DFT results

| Crystal | Space group | Functional | Result |
|---|---|---|---|
| Ba11Nb6S28 | P1 | r2SCAN+rVV10 | ΔE_hull 0.0 meV/atom; cohesive energy of the solid 5.14 eV/atom; D_calc 4.30 g cm⁻³ |
| C6H9N3O5S | Cc | r2SCAN+rVV10 | band gap pressure coefficient -56.8 meV/GPa; calculated change in band gap per unit volumetric strain 1.16 eV; calculated derivative of the smallest direct gap with respect to ln V 1.11 eV; bulk modulus B 20.4 GPa |
| LaCo2SnN | Cmcm | DFT-r2SCAN | DOS(EF) (with SOC) 0.40 per eV per atom |
| Cl8NaPuSn2 | P-1 | DFT-HSE06 | calculated smallest direct band-gap energy Eg,dir 3.32 eV |
| AsNiPa | P-6m2 | DFT-r2SCAN | Pa 6d orbital occupancy per atom 3.3; centre of gravity of the occupied Pa 6d states with respect to the Fermi energy -2.95 eV; Pa 5f orbital occupancy per atom 1.6; centre of gravity of the occupied Pa 5f states with respect to the Fermi energy -1.37 eV; Ni 3d orbital occupancy per atom 8.7; centre of gravity of the occupied Ni 3d states with respect to the Fermi energy -2.56 eV |
| Zr3Ni5 | Cmcm | DFT-r2SCAN | Zr 4d PDOS at EF (states/eV/Zr atom) 0.89; Ni 3d PDOS at EF (states/eV/Ni atom) 0.33 |
| IrTi8V2 | C2/m | DFT-r2SCAN | main component Vzz of the EFG tensor at V 1.47 ×10²¹ V/m²; η of the EFG at V 0.46; V NQCC (absolute value) 1.85 MHz; highest V NQR frequency 0.388 MHz |
| La2TeS | R-3m | r2SCAN+rVV10 | ε2 at 3 eV excluding the intraband (Drude) term 4.0; ε2 at 5 eV excluding the intraband (Drude) term 7.2 |
| AmO4Sr2 | Pbam | DFT-r2SCAN | magnitude of the Am spin magnetic moment with spin-orbit coupling 4.36 Bohr magnetons |
| C15H15Cl5Cu5N3S3 | Cm | r2SCAN+rVV10 | nearest-neighbour bond length d(N–H) 1.02 Å; nearest-neighbour bond length d(H–C) 1.08 Å; smallest carbon–carbon separation d_min 1.37 Å; nearest-neighbour bond length d(C–S) 1.75 Å; nearest-neighbour bond length d(Cu–Cl) 2.18 Å; nearest-neighbour bond length d(Cu–S) 2.18 Å |
| HfIrZr2 | I-42m | DFT-r2SCAN | Hf 5d orbital occupancy per atom 3.0; centre of gravity of the occupied Hf 5d states with respect to the Fermi energy -1.82 eV; Zr 4d orbital occupancy per atom 3.1; centre of gravity of the occupied Zr 4d states with respect to the Fermi energy -1.82 eV; Ir 5d orbital occupancy per atom 7.9; centre of gravity of the occupied Ir 5d states with respect to the Fermi energy -3.38 eV |
| Ca4Mn3O10Ti | P1 | r2SCAN+U | ΔEf -2.78 eV/atom |
| In4S7Sn | Pc | r2SCAN+rVV10 | ΔE_hull 65 meV/atom; cohesive energy of the solid 3.63 eV/atom; D_calc 4.03 g cm⁻³; SOC-corrected formation energy -0.663 eV/atom |
| InK4Np3S8 | R-3m | r2SCAN+rVV10 | μ_In 0.05 Bohr magnetons; μ_Np 3.62 Bohr magnetons |
| platinum(IV) sulfide | P21/c | r2SCAN+rVV10 | elastic stiffness constant C46 -17.6 GPa |
| HoO2PmTe | P21/m | DFT-r2SCAN | energy offset between the first and second valence bands 0.24 eV |